| Compound | Space group | Case | Functional | Remark | Result |
|---|---|---|---|---|---|
| gas-phase dissociation SiCl2(thf)⁺ → SiCl(thf)⁺ + Cl | - | thf: tetrahydrofuran | ωB97M-V//ωB97X-D3(BJ) | not checked against measurements | energy of dissociation at 0 K 2.50 eV |
| gaseous B(allyl)Cl | - | name: (allyl)chloroboron | ωB97M-V//ωB97X-D3(BJ) | not checked against measurements | first adiabatic ionization energy 7.15 eV |
| CH$_{2}$CHCH$_{2}$-precovered Rh(111) (3.0 CH$_{2}$CHCH$_{2}$ per nm²) with adsorbed N$_{2}$H$_{4}$ | - | surface cell area 1.01 nm² | optB88-vdW//rev-vdW-DF2 | the same calculation in rev-vdW-DF2 missed its lab check on clean surfaces | adsorbate binding energy (negative = attractive) -1.03 eV; adsorption energy penalty vs. the clean surface (positive = weaker binding) 0.49 eV |
| reaction Co(Me-amd)2* → Co(CH3NC(CH3)NCH2)(Me-amd)* + H* on Al/Co-terminated CoAl(110) | - | Me-amd: N,N'-dimethylacetamidinate | r²SCAN+rVV10//rev-vdW-DF2 | the same calculation in rev-vdW-DF2 missed its lab check; may be bound too weakly, as this method favours another spin; the slab's lower magnetic state isn't used | activation barrier relative to the adsorbed reactant 0.59 eV; transition-state energy relative to the gas-phase reactant -3.33 eV |
| HfSiO4 | I41/amd | interstitial Cu, in the lowest form on its migration path | DFT-r2SCAN | not checked against measurements | relaxation volume in charge state +2 with the Fermi level at the valence band maximum 8.1 Å³; relaxation volume (charge state +2, electron reservoir at the CBM) 16.1 Å³ |
| isolated Cu adatom on two pseudomorphic Ni layers grown on Cu(100) | - | - | RPBE | the same calculation in r2SCAN+rVV10 missed its lab check on metal adatoms; the added element's arrangement is assumed | E$_{ad}$, free-atom reference (negative for exothermic adsorption) -2.832 eV |
| the reaction Ir(acac)3* → Ir(acac)2* + acac* on Ir(111) precovered with 3.7 NH per nm² | - | 1.61 nm² cell, acac: acetylacetonate | harmonic transition-state theory on RPBE//rev-vdW-DF2 | the search may have missed a lower arrangement of the layer; may be too fast, as any rise to the separated fragments isn't counted; the reactant is unbound in this method, so this means little | log10(k$_{f}$/s⁻¹) at 200 °C -34.2; log10(k$_{f}$/s⁻¹) at 300 °C -26.5; log10(k$_{f}$/s⁻¹) at 400 °C -21.1 |
| gas-phase dissociation ZnEt(vinyl)⁻ → Zn(vinyl) + C2H5⁻ | - | - | ωB97M-V//ωB97X-D3(BJ) | not checked against measurements; the ion is at best metastable | energy of dissociation at 0 K 2.74 eV |
| a-In–Ga–Zn–O with cation ratio In:Ga:Zn = 2:1:1 | - | O atom (bonded to 4 In; 2.63 Å from the defect) at an O vacancy holding one H (charge +1; as H on metal; the missing O was bonded to 3 In and 1 Zn; nearest metals In at 1.9 Å, In at 2.2 Å, In at 2.3 Å, Ga at 3.5 Å and Zn at 3.5 Å) | LAK on r²SCAN geometries | such values missed their lab check; a learned potential made the glass; includes a lasting rearrangement of the glass | ¹⁷O QCC (C_Q) 3.80 MHz |
| aqueous-phase Ge–O bond-breaking reaction between HCl and GeH$_{3}$-OH | - | microsolvated by 3 additional H2O, c(preassociated etchant) = 1 mol/L, associative path | B3LYP-D4/C-PCM | this method missed its lab check | rise in G at 25 °C evaluated between the same two points as the ωB97M-V barrier 24.9 kJ/mol |
| the gas-phase reaction GeMe3(OH) → GeMe3 + OH | - | - | a collision-limit estimate on ωB97M-V//PBE0-D3(BJ) | not checked against measurements | upper-limit estimate of log10(k$_{∞}$ / s⁻¹) at T = 200 °C -31.2; upper-limit estimate of log10(k$_{∞}$ / s⁻¹) at T = 300 °C -22.7; upper-limit estimate of log10(k$_{∞}$ / s⁻¹) at T = 400 °C -16.8 |
| free pair of neutral sodium and zirconium atoms | - | lowest-energy state found, separate α and β spatial orbitals | scalar-relativistic r²SCAN | - | expectation value of the total spin-squared operator S² at r = 0.5 Å 0.76; expectation value of the total spin-squared operator S² at r = 0.6 Å 0.75; expectation value of the total spin-squared operator S² at r = 0.7 Å 0.75; expectation value of the total spin-squared operator S² at r = 0.8 Å 0.78; expectation value of the total spin-squared operator S² at r = 0.9 Å 0.79; expectation value of the total spin-squared operator S² at r = 1 Å 0.79 |
| reaction of NH$_{2}$OH, via its O atom, with the SiO$_{2}$ cluster model Si(OSiH$_{3}$)$_{3}$-OH that breaks the Si–O bond in aqueous solution | - | explicit solvation by 3 further H2O, 1 mol dm⁻³ etchant, by an associative mechanism | LC-ωPBE-D3(BJ)/SMD//B3LYP-D4 | this method missed its lab check; in ωB97M-V/SMD it lies below a neighboring minimum, so is no barrier from that side | G(TS2) − G(separated reactants) for H transfer at 25 °C 67.2 kJ/mol |
| otherwise clean Ge(001)-2×1, with its top layer of Si | - | reaction H* + H* → H2(g) (recombinative desorption) at neighbouring atoms of two dimers in one row (Si-H and Si-H), 2.56 nm² cell | rev-vdW-DF2//r²SCAN+rVV10 | r2SCAN+rVV10 missed its lab check on barriers; a bare dimer is flat rather than buckled in some state; a state with two lone dangling bonds may have a lower, spin-polarized form | activation barrier 1.99 eV; E$_{b}$,rev referenced to the adsorbed products 0.17 eV |
| S adatom on a freestanding 2H-MoS$_{2}$ monolayer | - | - | rev-vdW-DF2 | not checked against measurements | neutral defect formation energy (α-sulfur reference) 1.03 eV; E^f(q = 0) at the Mo-rich limit 2.37 eV; E^f(q = 0) at the S-rich limit 1.03 eV |
| Cd-substituted perovskite SrTiO$_{3}$ (1 Cd on Sr sites per 8 formula units) | - | stress-free, space group C2, pseudocubic axes a ≤ b ≤ c | DFT-PBEsol | the same calculation in PBEsol on the r2SCAN+rVV10 structure missed its lab check | optical dielectric constant ε$_{opt}$ (E ∥ a) 6.49; ε$_{∞}$ along b 6.19; optical permittivity ε$_{∞}$ along c 6.19 |
| beta-Ga$_{2}$O$_{3}$ | C2/m | fluorine at the oxygen position next to nitrogen at the oxygen position, charge 0, on the O site with 3 Ga at 1.84 to 1.94 Å and the O site with 4 Ga at 1.87 to 2.07 Å, atom: Ga with 5 O at 1.96 to 2.14 Å and 1 N at 1.97 Å, 2.0 Å from the defect | DFT-r2SCAN | - | ground-state partial charge on gallium from Bader analysis 1.94 e; Δq$_{Bader}$(Ga) relative to the pristine bulk -0.06 e |
| the reaction RuO3(OH)* → RuO3* + OH* on Al-terminated RuAl(100) | - | - | rev-vdW-DF2 | this method missed its lab check | activation barrier relative to the adsorbed reactant 0.33 eV |
| Al$_{3}$Zr intermetallic | I4/mmm | vacancy on the aluminum sublattice, ZrAl3 prototype, Wyckoff site with 4 equivalent positions per conventional cell, site symmetry 4mm | RPBE + dilute-defect thermodynamics with r²SCAN vibrations | the same calculation in r2SCAN missed its lab check on diffusion in compounds | log10 c$_{eq}$ (per lattice site) at 400 °C, stoichiometric composition -10.7; lg c$_{d}$ at thermal equilibrium, 400 °C, +0.2 at.% Al off stoichiometry, c$_{d}$ per lattice site -13.1; lg c$_{d}$ at thermal equilibrium, 400 °C, +0.2 at.% Zr off stoichiometry, c$_{d}$ per lattice site -8.7 |
| cadmium sulfide CdS | P6$_{3}$mc | 1/3[1$\bar{1}$00](0001) slip, glide set, ε$_{∥}$ = +2% (biaxial, in the slip plane, tension positive) | DFT-r2SCAN | - | magnitude of the slip displacement vector 2.452 Å |
| the gas-phase dissociative ionization e⁻ + In(O2CH)2 → In(O2CH)⁺ + O2CH + 2 e⁻ | - | - | r²SCAN-D4//ωB97X-D3(BJ) | not checked against measurements | 0 K thermochemical threshold energy 11.06 eV |
| amorphous InGaZnO4 of low density (5.24 g/cm³) | - | O atom (neighbours Ga at 1.83 Å (which has 4 O), Ga at 1.83 Å (4 O), In at 2.28 Å (6 O)), defect-free, quenched sample 7 | LAK ΔSCF on r²SCAN geometries | not checked against measurements; a learned potential made the glass | oxygen 1s core-level binding energy minus its mean value in the film without defects 0.09 eV |
| bare MgO(100) | - | surface O atom (bonded to 4 Mg, and to C of the adsorbate; 0.3 Å above the adsorbate-free surface's top heavy atom) beside intact adsorbed W(CO)6, coverage 0.71 per nm² | r²SCAN on r²SCAN+rVV10 geometries | - | initial-state Bader charge of O (no core hole) -1.42 e; QTAIM charge of O in the presence of the core hole, including the hole's charge -0.84 e |
| Ti2AlN | P63/mmc | Ru migration by the interstitial mechanism | optB86b-vdW on r²SCAN geometries | not checked against measurements | activation energy for migration within the (001) plane 0.40 eV; upper bound on the migration barrier for three-dimensional diffusion 7.03 eV; solution energy at the highest saddle point, relative to bulk Ru 2.01 eV |